Simulation summary

## *SiHF3 → *SiHF2 + *F on the Co/Si-terminated CoSi2(110) facet
harmonic transition-state theory on rev-vdW-DF2 results
remark: this method missed its lab check on barriers; it probably has a faster way to split
log10 of the forward rate constant in s⁻¹ (200 °C): 1.8
log10 of the forward rate constant in s⁻¹ (300 °C): 3.5
log10 of the forward rate constant in s⁻¹ (400 °C): 4.6
log10 of the backward rate constant in s⁻¹ (300 °C, per site at unit coverages): 1.0
log10 of the reaction probability per collision from the gas (300 °C): -10.1

## ZB GaAs, antisite arsenic on the gallium sublattice complexed with an oxygen-for-arsenic substitution, charge -1, atom: O with 2 Ga at 1.89 Å, part of the defect
r²SCAN ΔSCF results
remark: such values missed their lab check; one k-point can split like atoms by about 0.3 eV
core-level O 1s binding-energy shift (relative to O on As's site at charge +1): -1.51 eV
initial-state part of the O 1s shift (relative to O on As's site at charge +1): -1.56 eV
final-state (screening) part of the O 1s shift (relative to O on As's site at charge +1): 0.05 eV

## orthorhombic PdSi [Pnma], unsupported (001) film with a thickness of 1.23 nm, made, 16 atomic layers thick, Si surface and Pd subsurface layers on each side, 0.73 Å apart before relaxation
r²SCAN results
density of states at the Fermi level: 0.510 states/(eV atom)

## the reaction HfCpCl3(g) + (CH3)3CNH2(g) → HfN(s) + CH3C(CH2)CH3(g) + 5/2 C2H2(g) + 3 HCl(g)
RPBE//rev-vdW-DF2 results
remark: this method missed its lab check, putting depositions too far uphill
electronic reaction energy: 8.32 eV
reaction free energy with each gas at 1 bar (200 °C): 4.49 eV
reaction free energy with each gas at 1 bar (300 °C): 3.82 eV
reaction free energy with each gas at 1 bar (400 °C): 3.15 eV

## fluorinated monoclinic HfO2(-111), with 18.3 F per nm², surface Hf atom (bonded to 3 O and 4 F, and to Cl of the adsorbate; 2.1 Å below the adsorbate-free surface's top heavy atom) beside intact adsorbed AlMe2Cl, coverage 0.76 per nm²
r²SCAN ΔSCF on r²SCAN+rVV10 geometries results
remark: its lab check passed, but had no case like this; the surface is metastable, as it has a lower form; a bond of the surface opens; less sure for a transition metal in a compound
initial-state part of the Hf 4f7/2 shift (relative to the substrate's own line): 0.86 eV

## wurtzite AlN [P6_3mc], scandium-for-aluminum substitution complexed with a zirconium-for-aluminum substitution, charge -1, spin 1, about Cs symmetry, nucleus: Sc with 4 N at 2.07 to 2.13 Å, part of the defect, 2.79 Å from the atom with the most spin
r²SCAN on HSE06 geometries results
remark: not checked against measurements
quadrupole coupling eQVzz/h of ⁴⁵Sc: -14.2 MHz

## SiH3SiHSiH3 adsorbed on Si-terminated MnP-type RhSi(011) (axes b < a < c) precovered with 4.4 CH2CHCH2 per nm², supercell area of 1.58 nm²
rev-vdW-DF2 results
remark: the layer rearranges into a higher form than its reference, and a lower one may exist; a pose with a barely broken bond is lower; an adsorbed state may be short-lived
shortest bond from adsorbate Si to surface Rh: 2.40 Å
shortest bond from adsorbate Si to surface Si: 2.71 Å
shortest bond from adsorbate H to surface Rh: 1.66 Å
longest Si-H bond length within the adsorbate: 1.86 Å
longest Si-Si bond length within the adsorbate: 2.39 Å

## tetragonal Ru2Al3 [I4/mmm], indium-for-aluminum substitution, lowest-energy inequivalent site, rich limits bounded by the elemental phases or spontaneous vacancy formation, competing compounds not considered
PBEsol on r²SCAN geometries results
remark: not checked against measurements
solution energy (Ru-rich, In from bulk In): 0.47 eV
solution energy (Al-rich, In from bulk In): 1.58 eV